Simulation summary

At the vdW-DF-cx level, the (100) surface of HfO2 (space group P42/nmc) (3.6 Å film) shows an IP of 6.1 eV. According to SCAN, a (001) film of TiGeSi (about 9 Å thick (on the ordered crystal's own axes), with Pd for the outermost Ge) has a work function of 4.3 eV. According to DFT (PBEsol), cubic Cd$_3$ZnTe$_4$ (space group P-43m, cubic) has an E$_f$ of -0.4 eV/atom. At the PBE+rVV10L level, monoclinic GaAl$_5$ (space group C2/m, monoclinic) shows an electronic density of states near the Fermi level (within about 0.2 eV) of 0.405 states/eV per atom.